First-principles data

Compound & Symmetry & Case & Functional & Calculated Eg (direct) [eV] \\
\hline
Ba2SrF6 & Immm & - & PBE0 & 9.522 \\
Bi2Ge2O7 & C2/m & at 12 GPa & hybrid DFT (HSE06) & 3.414 \\
YBiO2I2 & P4mm & - & rVV10 & 2.014 \\
Zn2BiSbO6 & R-3 & - & DFT (r2SCAN) & 2.954 \\
CsK3H4 & I4/mmm & +0.8% biaxial strain in the (001) plane & hybrid DFT (HSE06) & 3.582 \\
Sc2S2Se & Immm & +1% uniaxial strain along [001] & hybrid DFT (HSE06) & 2.630 \\
C5P4 & R3c & - & B3LYP & 3.937 \\
KBiO2 & C2/c & +3% biaxial strain in the (010) plane, other dimensions held & hybrid DFT (HSE06) & 2.764 \\
MgCdTe2 & Pmc21 & - & hybrid DFT (HSE06) & 2.376 \\
LuMoO4Cl & P-1 & +2% biaxial strain in the (001) plane & hybrid DFT (HSE06) & 4.191 \\
AuInSe2 & R-3m & - & TASK & 1.148 \\
Sr2GaTaO6 & C2/m & - & DD-r2SCANH+SOC & 6.692 \\